[ωB97M-V//ωB97X-D3(BJ)] gaseous Ru(NH2)3, name: triamidoruthenium (remark: not checked against measurements; a ground state's spin is unsure): IE_ad = 7.64 eV
[r2SCAN meta-GGA] interstitial H in amorphous Ga2O3, charge +1, as a hydroxyl whose O is bonded to Ga at 1.85 Å, Ga at 2.16 Å, with the next O 2.06 Å from H (remark: a learned potential made the glass; this method's wavenumbers just missed their lab check): harmonic wavenumber of the O–H stretching mode = 3714 1/cm, interatomic distance of the O–H bond = 0.967 Å, Bader charge of H = 0.61 e
[r2SCAN meta-GGA] A-lanthanum oxide, Mo at the La position: nearest-neighbor Mo-O distance (charge state -1) = 2.09 Å, off-center distance of the Mo dopant, charge state -1 = 0.86 Å, nearest-neighbor Mo-O distance (charge state -2) = 2.09 Å, off-center distance of the Mo dopant, charge state -2 = 1.02 Å, nearest-neighbor Mo-O distance (charge state -3) = 2.09 Å, off-center distance of the Mo dopant, charge state -3 = 1.10 Å
[r2SCAN meta-GGA] amorphous InGaZnO_x (In/Ga/Zn molar ratio 1/1/2), O atom (bonded to 2 Ga; to 3 Ga without the defect; 1.70 Å from the defect) at interstitial H (charge -1; as a hydroxyl; nearest metals Zn at 2.3 Å, Zn at 2.4 Å, In at 2.5 Å, Ga at 2.6 Å and Ga at 2.8 Å) (remark: such values missed their lab check; a learned potential made the glass; it may ionize in a larger cell; metals trap two of the electrons, and in HSE06 such forms are almost never as stable as charge +1): nuclear quadrupole coupling constant C_Q of ¹⁷O = -4.51 MHz, EFG asymmetry parameter η = 0.49
[RPBE on r2SCAN geometries] Sn on Cu's site in amorphous Cu50Ta50, mean over sites (remark: not checked against measurements; a learned potential made the glass; only 2 sites gave a value): E_sub (vs. bulk Sn and bulk Cu) = 0.31 eV
[rev-vdW-DF2 on r2SCAN+rVV10 geometries] one Mg atom on free-standing monolayer h-BN with a four-atom hole (one B and its three neighbours) (remark: the same calculation in r2SCAN+rVV10 missed its lab check): depth of the deepest binding site below the free-atom energy (positive if bound) = 0.20 eV, E_TS (through-sheet penetration, free atom = 0) = 0.81 eV, ΔE at the most stable site, relative to an adatom on the defect-free sheet = -0.05 eV, energy change from an adatom on the pristine sheet to the transition state for crossing the sheet = 0.96 eV
[r2SCAN+rVV10] one Rh atom on free-standing monolayer 1H-MoS2 with one S vacancy in the upper face, at 6% biaxial tension, where it lands from below: Bader charge of Rh = -0.07 e, Hirshfeld-partitioned spin magnetization on Rh = 0.02 Bohr magnetons, total magnetisation = 1 Bohr magnetons, shortest rhodium–sulfur distance = 2.21 Å, shortest rhodium–molybdenum distance = 2.61 Å
[RPBE + defect scattering theory] aluminum in Fm-3m, interstitial H atom: dρ_0/dc (c → 0) = 0.680 μΩ cm per at.%
[PBEsol on HSE06 geometries] zinc-blende SiGe, interstitial Ge, an ordered alloy, charge +1, spin 1/2, about Cs symmetry, nucleus: Ge with 4 Ge at 2.44 to 2.60 Å and 1 Si at 2.47 Å, part of the defect, 2.47 Å from the atom with the most spin (remark: this charge is never the stable one): Voronoi spin population of the atom = 0.037 electrons
[harmonic transition-state theory on optB88-vdW//rev-vdW-DF2] surface reaction CH3C(O)CHCCHC_ads → CH2C(O)CHCCHC_ads + H_ads on single-crystal Ru(0001) (remark: the same calculation in rev-vdW-DF2 missed its lab check on barriers): lg(k_fwd/s⁻¹) at 200 °C = 7.9, lg(k_fwd/s⁻¹) at 300 °C = 8.6, lg(k_fwd/s⁻¹) at 400 °C = 9.2, log10 k_b (s⁻¹ per site, unit coverages) at 300 °C = 6.4
[r2SCAN+rVV10] Ga DB (As_2O back-bonded) near Al2O3/GaAs(001) with Ga termination, 0.8 Å into the GaAs from interface 1, the upper cation-terminated (001) face of GaAs against Al2O3, total charge 0, reaction: Ga-H + HF → Ga-F + H2 (remark: one path at one site in one model; the start is hardly a minimum; not checked against measurements): reactant-state energy measured from the neutral passivated site and a gas-phase HF molecule at infinite separation = 0.62 eV
[r2SCAN+rVV10] amorphous SiO2 with 4.1 OH per nm², etch step (*O)2SiF2 + H(g) → (*O)SiF2• + *OH (H• breaking the Si-O back bond, from the O side; once the site has reacted with 1 HF), at a site with one Si that starts bonded to F at 1.57, F at 1.58, O at 1.60 and O at 1.61 Å, whose 1.61 Å bond breaks, 1.45 nm² cell (remark: one patch of a glass that a learned potential made; one site of one small amorphous model; the surface is metastable, as it has a lower form; charges from the smooth valence density): Bader charge of the reacting Si atom at the transition state = 2.96 e, Bader charge of the reacting O atom at the transition state = -1.52 e, Bader charge of the reacting H atom at the transition state = 0.25 e
[PBE0-D3(BJ)//ωB97X-D3(BJ)] the gas-phase ion-pair formation e⁻ + NbO(OMe)2 → NbO(OMe)⁺ + OCH3⁻ + e⁻ (remark: not checked against measurements): thermochemical threshold at 0 K = 10.31 eV
[DFT-LDA] wurtzite AlN with Mg on 4.17% of the cation sites and V on 2.08% of the cation sites, stress-free, one quasi-random Al45Mg2VN48 cell: static dielectric tensor component ε_11 = ε_22 at constant strain (3 ∥ c) = 8.51, κ_33 (static, fixed strain) = 10.27
[optB88-vdW//r2SCAN+rVV10] bare Mo(110) surface, tricarbonyl(cycloheptatriene)molybdenum adsorbed on a full inhibitor layer of bis(dimethylamino)dimethylsilane (bound by SiMe2(NMe2)2 → SiC6H17N2* + ½ H2; 2.0 per nm²), less one molecule per cell,, 1.54 nm² supercell (remark: not checked against measurements; the adsorbed molecule has taken so much charge that it has all but reacted): energy of molecular adsorption, with negative values meaning bound = -5.15 eV
[harmonic transition-state theory on rev-vdW-DF2] RhH(PF3)2* dissociation into RhH(PF3)* and PF3* on Rh(111) (remark: this method missed its lab check on barriers; a ligand is bound by another atom than usual): log10 k_b (s⁻¹ per site, unit coverages) at 300 °C = 10.7
[r2SCAN + T-matrix and Boltzmann transport] β-silicon nitride in P63/m, C at the Si position, defect charge -2, C in a relaxed off-site position, scattering by free carriers excluded, 1e20 defects per cm³, mean over crystal directions (remark: this method missed its lab check on dopants that give free carriers; the defect's scattering is probably a little low; this method makes the pure crystal's conductivity far too high): additional thermal resistivity at 300 K = 3.9 m K/kW
[HISS] O_i defect in amorphous In-Ga oxide, cation ratio In:Ga = 1:1, at a site where it rests at charge 0 as a peroxide ion, with O bonded to In at 2.19 Å, In at 2.24 Å, Ga at 2.33 Å, and O bonded to Ga at 1.87 Å, In at 2.36 Å, Fermi level at the conduction band minimum, against ½O2 (remark: a learned potential made the glass; not checked against measurements, and a related check on crystals missed; one site in one model): formation energy in charge state 0 = 1.24 eV, formation energy in charge state -2 = -1.23 eV
[r2SCAN+rVV10] TiCl4 adsorbed on hydroxylated wurtzite ZnO(10-10), with 3.0 terminal OH, 3.0 bridging OH and 3.0 H2O per nm², coverage 0.75 per nm², intact (remark: partly dissociated, with a bond stretched by over 18%; a bond of the surface opens): shortest Cl-Zn bond length between adsorbate and surface = 2.30 Å, shortest Ti-O bond length between adsorbate and surface = 1.69 Å, closest H···Cl hydrogen-bonding contact, surface O-H as donor = 2.27 Å, largest Ti-Cl bond length change, adsorbed minus free molecule = 0.420 Å
[harmonic transition-state theory on r2SCAN+rVV10//rev-vdW-DF2] elementary step Co(CO)(NO)* → Co(NO)* + CO* on CoSi2(110) with mixed Co/Si termination (remark: the same calculation in rev-vdW-DF2 missed its lab check on barriers; the surface itself rearranges; the saddle is mainly another motion than the bond's breaking): lg(k_fwd/s⁻¹) at 200 °C = 11.1, lg(k_fwd/s⁻¹) at 300 °C = 11.3, lg(k_fwd/s⁻¹) at 400 °C = 11.5, log10 k_b (s⁻¹ per site, unit coverages) at 300 °C = 5.5
[PBEsol at r2SCAN's lattice] gallium arsenide, C at the As position adjacent to an interstitial H atom, charge 0, C3v symmetry, local vibrational mode: the 2nd highest of 4, a bend or wag of H across its bond to C, 2-fold degenerate: harmonic mode frequency ω (64-site supercell, Brillouin zone sampled at one point) = 763 1/cm
[r2SCAN with HSE06 band edges] disilicon dinitride oxide in Cmc21, Cr at the Si position, at the chemical-potential limit giving the lowest formation energy, Δμ(Cr) = -0.72 eV, Δμ(Si) = -1.69 eV (elemental references) (remark: not checked against measurements): ΔE_f(q = +2) with the Fermi energy at the VBM = 0.70 eV, ΔE_f(q = +1) with the Fermi energy at the VBM = 0.77 eV, ΔE_f(q = 0) with the Fermi energy at the VBM = 2.09 eV, ΔE_f(q = -1) with the Fermi energy at the VBM = 5.82 eV, ΔE_f(q = -2) with the Fermi energy at the VBM = 11.20 eV, midgap formation energy = 2.09 eV
[ωB97M-V/C-PCM//B3LYP-D4] aqueous-phase breaking of the Si-H bond of SiHF2-H by the F⁻ ion, 3 additional explicit H₂O, etchant at 1 mol L⁻¹, associative reaction path (remark: this method missed its lab check): ΔG_RC relative to isolated reactants (T = 25 °C) = 30.4 kJ mol⁻¹, free energy ΔG of the reaction intermediate referenced to infinitely separated reactants (adduct, 25 °C) = -24.0 kJ mol⁻¹, Gibbs energy of the second transition state relative to the separated reactants (Si-O forms, Si-H breaks and 3 H transfers, 25 °C) = 72.5 kJ/mol, relative Gibbs energy of the post-reaction complex (25 °C, separated reactants as zero) = -121.2 kJ mol⁻¹
[scalar-relativistic r2SCAN] isolated neutral Kr–Pd atom pair, energetically lowest electronic state obtained: HOMO energy at 0.3 Å = -1.52 eV, HOMO energy at 0.35 Å = -2.24 eV, HOMO energy at 0.4 Å = -1.69 eV, HOMO energy at 0.45 Å = -2.91 eV, HOMO energy at 0.5 Å = -3.08 eV, HOMO energy at 0.6 Å = -3.19 eV